With HSE06, we obtain for interstitial H near the interface of amorphous Al2O3 on bixbyite In2O3(001) (2.6 Å into the bixbyite In2O3 from interface 2, bonded to 1 O at charge +1, bonded to 1 Al + 1 In at charge -1) (remark: one site in one model; not converged with the cell's size; its depth differs with its charge; this method missed its lab check) a spacing of the (q/q−1) and (q+1/q) charge transition levels, U_eff = ε(q/q−1) − ε(q+1/q), at q = 0 of -3.97 eV.
Calculations on H diffusion along the Σ5(210)[001] symmetric tilt GB in bcc Mo with RPBE (remark: the same calculation in r2SCAN missed its lab check) yield an excess energy of H on a substitutional site over the most favorable H configuration there of 0.52 eV and an energy of the H interstitial relative to the lowest-energy H configuration there of 0.00 eV.
With ωB97M-V//ωB97X-D3(BJ), we obtain for the gas-phase dissociative ionization e⁻ + Zr(OMe)4(PH3) → Zr(OMe)3(PH3)⁺ + OCH3 + 2 e⁻ (remark: not checked against measurements) a thermochemical threshold at 0 K of 9.35 eV.
With r2SCAN+rVV10, we obtain for the reaction O-H* + Ti(OEt)4 → O-Ti(OEt)3* + EtOH (first ligand exchange) on α-Al2O3(0001) hydroxylated to 15.3 bridging OH/nm² (calculated in a cell of 1.37 square nanometers) an E_HOMO (slab, vs. vacuum, after reaction, any gas product removed) of -5.65 eV, a slab ε_LUMO referenced to the vacuum level (after the step, any evolved gas removed) of -1.78 eV and a shift in the cell's dipole toward the vacuum after the step and purge of any gaseous product, referenced to the pre-step surface of -0.06 e Å.
Calculations on the reactant complex of the gas-phase insertion CuCl + SiHCl → Cu(SiHCl2) (singlet) with ωB97X-D3(BJ) yield an entropy difference ΔS vs. free reactants (298 K, 1 bar) of -142.4 J/(mol K) and a net charge of the first reactant fragment from Hirshfeld population analysis of -0.18 e.
With transition-state theory on r2SCAN+rVV10, we obtain for an isolated Mn adatom on Cu(110) under 3% biaxial compressive strain (remark: not checked against measurements) a single-path hopping rate in the second most favorable direction at 25 °C of 2.1e-05 s⁻¹, a single-path hopping rate in the second most favorable direction at 100 °C of 0.063 s⁻¹, a single-path hopping rate in the second most favorable direction at 250 °C of 580 s⁻¹ and a single-path hopping rate in the second most favorable direction at 400 °C of 90000 s⁻¹.
Calculations on a surface O atom (bonded to Si, and to In of the adsorbate; 0.4 Å below the adsorbate-free surface's top heavy atom) beside the adsorbed product of the step O-InCl2* + Sb(SiMe3)3 → O-InCl(Sb(SiMe3)2)* + SiMe3Cl (earlier: InCl3 monomer binds at O-H and loses Cl as HCl) on (101) surface of α-cristobalite SiO2 with a single-silanol density of 4.9 nm⁻² (surface coverage 0.61 nm⁻²) with PBEsol ΔSCF on r2SCAN+rVV10 geometries (remark: its lab check passed, but had no case like this; the product may have lower forms; less sure, as electrons probably drifted into a level that the hole pulls down) yield an O 1s core-level binding energy (CLBE, from the surface's pre-adsorption vacuum level, aligned to one measured peak) of 536.09 eV and an O 1s relative binding energy (substrate line set to zero) of -1.86 eV.
With RPBE//rev-vdW-DF2, we obtain for the loss of one H atom from adsorbed CH3CH2OH to the Ru(0001) surface, leaving CH3CH2O* and H*, at a C2H5 precoverage of 4.9 per nm² (1.02 nm² of surface per periodic cell) (remark: not checked against measurements; the layer has a lower arrangement that the search missed; the search may have missed a lower arrangement of the layer) a ΔE_rxn (species adsorbed separately) of -0.20 eV.
Calculations on the reaction SiCl4* → SiCl3* + Cl* on Ru/Si-terminated CsCl-type RuSi(110) precovered with 16.5 Ru per nm² (0.97 nm² cell) with optB88-vdW//rev-vdW-DF2 (remark: the same calculation in rev-vdW-DF2 missed its lab check on clean surfaces' barriers; the program warned about an electronic state; the saddle is mainly another motion than the bond's breaking; DFT didn't follow the whole path; further bonds break past the saddle) yield a forward activation barrier from the adsorbed reactant of 0.09 eV and an energy of the activated complex relative to the reactant in the gas phase of -0.66 eV.
Calculations on an O atom (bonded to 2 In and 1 Zn; 3.39 Å from the defect) at interstitial H (charge -1; as a hydroxyl; nearest metals Zn at 2.3 Å, Zn at 2.6 Å, In at 2.7 Å, In at 2.9 Å and In at 2.9 Å) in amorphous In-Ga-Zn oxide (In:Ga:Zn = 5:1:6) with LAK on r2SCAN geometries (remark: such values missed their lab check; a learned potential made the glass; it may ionize in a larger cell; metals trap two of the electrons, and in HSE06 such forms are almost never as stable as charge +1; includes a lasting rearrangement of the glass) yield a C_Q(¹⁷O) of 5.26 MHz.
With HSE06 (partly with r2SCAN force constants) + T-matrix and Boltzmann transport, we obtain for lithium incorporated on the silicon sublattice (LiSi) in 3C-SiC in F-43m (q = -1, S = 2/2, without phonon–carrier scattering, n_def = 1×10²⁰ cm⁻³) (remark: the same calculation in r2SCAN missed its lab check on dopants that give free carriers; the defect's scattering is probably a little low; leaves out scattering by the defect's spin or reorientation; rough, as its electronic state depends on the k-points) an average inverse relaxation time for phonon-defect scattering at 2 THz (force-constant change ΔK only) of 0.48 ns⁻¹, an average inverse relaxation time for phonon-defect scattering at 3 THz (force-constant change ΔK only) of 2.8 ns⁻¹, an average inverse relaxation time for phonon-defect scattering at 4 THz (force-constant change ΔK only) of 12 ns⁻¹, an average inverse relaxation time for phonon-defect scattering at 6 THz (force-constant change ΔK only) of 240 ns⁻¹, an average inverse relaxation time for phonon-defect scattering at 8 THz (force-constant change ΔK only) of 130 ns⁻¹ and an average inverse relaxation time for phonon-defect scattering at 12 THz (force-constant change ΔK only) of 120 ns⁻¹.
With r2SCAN, we obtain for a Zn atom (neighbours O at 1.94, 1.94 and 2.03 Å; H at 1.62 Å; nearest metal Ga at 2.84 Å; 1.62 Å from the defect) at an O vacancy holding one H (charge -1; as H on metal; the missing O was bonded to 3 In; nearest metals In at 1.7 Å, In at 1.7 Å, In at 2.2 Å, Zn at 3.1 Å and Zn at 3.3 Å) in low-density amorphous InGaZnO4 (4.75 g/cm³) (remark: not checked against measurements; a learned potential made the glass; it may ionize in a larger cell; metals trap two of the electrons, and in HSE06 such forms are almost never as stable as charge +1; without the cell's charged background, about 0.2 eV higher per unit of positive charge; with the core hole its sign may differ) an initial-state Zn 1s binding energy relative to the average for zinc in the defect-free film of 0.41 eV and a Zn 1s binding energy shift without final-state effects, relative to the same atom in the absence of the defect of 0.27 eV.
With HSE06, we obtain for O interstitial near the interface of SiO2 and Si0.75Ge0.25(001) strained to Si (1.8-Å depth in Si0.75Ge0.25 relative to interface 1, 2 Si first neighbours at q = 0 versus 2 at q = -2) (remark: one site in one model; the defect moves or rebonds away from this site) a net spin moment of the cell at charge 0 of 0.00 μ_B, a d_min of the O atom (bond to Si, q = 0) of 1.613 Å and an IAO atomic charge of O for the defect in charge state 0 of -0.91 e.
Calculations on the lithium-iron pair (LiGa–FeGa) in wurtzite GaN in P63mc (charge state -1, S = 3, approximately Cs symmetry) with PBEsol on HSE06 geometries (remark: a state with opposed spins is lower; not HSE06's ground state; not a gapped ground state in this method) yield a total iron spin population of 3.81 electrons, a total gallium spin population of 0.18 electrons, a total lithium spin population of 0.04 electrons and a total nitrogen spin population of 1.98 electrons.
With rev-vdW-DF2, we obtain for Al(CH3CH(CH2)CH3)2(acac) adsorbed on Al/Cu-terminated η2-CuAl(001) (axes b < c < a) (acac: acetylacetonate) (remark: this method missed its lab check) an adsorption energy ΔE_ads (exothermic negative) of -2.44 eV and a formation energy relative to Al(s), CH4(g), H2O(g) and H2(g) of 6.10 eV.
Calculations on argon at an interstitial site (Ar_i) in Si2N2O in Cmc21 (in the energetically most favorable arrangement on its migration route) with PBEsol (remark: not checked against measurements) yield a relaxation volume ΔV_rel of the 0 charge state of 15.3 Å3.
With HSE06 on r2SCAN geometries, we obtain for an O atom (bonded to 3 In and 1 Zn; 2.68 Å from the defect) at an O vacancy (charge 0; the missing O was bonded to 3 In and 1 Zn; nearest metals Zn at 1.5 Å, In at 2.1 Å, In at 2.1 Å, In at 2.6 Å and In at 3.5 Å) in amorphous In-Ga-Zn oxide (In:Ga:Zn = 2:1:1) (remark: such values missed their lab check; a learned potential made the glass; it may ionize in a larger cell) a C_Q(¹⁷O) of 1.76 MHz.
With r2SCAN, we obtain for a Zn atom (bonded to 4 O; 3.61 Å from the defect) at interstitial H (charge -1; as a hydroxyl; nearest metals Ga at 2.3 Å, Ga at 2.5 Å, Ga at 2.5 Å, Zn at 3.0 Å and Zn at 3.5 Å) in a-GaZnO (Ga:Zn = 1:2) (remark: such values missed their lab check; a learned potential made the glass; metals trap two of the electrons, and in HSE06 such forms are almost never as stable as charge +1) a C_Q(⁶⁷Zn) of -13.7 MHz and an electric field gradient asymmetry parameter of 0.32.
Calculations on B3-type Zn0.67Mg0.33O:Ge with cation-site occupancies of 4.17% Ge and 4.17% compensating vacancies (zero stress, one Zn28Mg16Ge2O48 special quasirandom structure (SQS)) with LDA (remark: not checked against measurements) yield an energy difference from the wurtzite phase, E − E_wurtzite of 40.0 meV per formula unit.
Calculations on the cleavage of the Ge–Ge bond in Ge(OH)2F-GeH3 (Ge cluster model) by HF in aqueous solution (associative pathway, 3 additional explicit waters, etchant concentration 1 mol/L) with ωB97M-V/SMD//B3LYP-D4 (remark: this method missed its lab check) yield a Gibbs free energy of association of the separated reactants into the reactant complex at 25 °C of 21.7 kJ/mol, a Gibbs free energy of the first transition state (Ge-F bond formation and 2 H transfers) relative to the separated reactants at 25 °C of 51.3 kJ/mol, a Gibbs energy change from the separated reactants to the first intermediate (adduct) at 25 °C of 15.6 kJ/mol, a G(TS2) − G(separated reactants) for Ge–Ge cleavage with H transfer at 25 °C of 175.3 kJ/mol, a Gibbs free energy of the second intermediate (bond cleaved, new group on the central atom) relative to the separated reactants at 25 °C of 168.3 kJ/mol and a G(product complex) − G(separated reactants) at 25 °C of 22.0 kJ/mol.
With HSE06 on r2SCAN+rVV10 geometries, we obtain for polar orthorhombic HfO2 with Ti substituting for 12.5% of the cations ((111) epitaxial film, biaxial strain of +2%, alloy modelled by one Hf28Ti4O64 SQS, spatially uniform switching where the spacer layers turn polar and the polar layers turn into spacers) (remark: not checked against measurements; may be too low, as this method's own top may lie elsewhere) a ferroelectric switching barrier of 0.8 meV per formula unit.
With HISS, we obtain for interstitial H in amorphous In-Ga-Zn oxide (In:Ga:Zn = 4:1:1) (Fermi level at the conduction band minimum, against ½H2) (remark: a learned potential made the glass; not checked against measurements) a std. dev. of formation energy over sites, q = +1 of 0.26 eV.
With r2SCAN, we obtain for lanthanum incorporated on the zirconium sublattice (LaZr) in baddeleyite (ZrO2) a nearest-neighbour La–O distance, charge state +1 of 2.25 Å and a lanthanum displacement from the lattice site in the +1 charge state of 0.17 Å.
With DD-PBE0 on HSE06 geometries, we obtain for the oxygen-oxygen pair (O_i–O_i) in C-type Y2O3 (charge -1, spin 1/2, about C1 symmetry, nucleus: Y with 7 O at 2.26 to 2.36 Å, 2.26 Å from the atom with the most spin) (remark: this charge is never the stable one) a net unpaired spin inside the atomic Voronoi polyhedron of -0.009 electrons.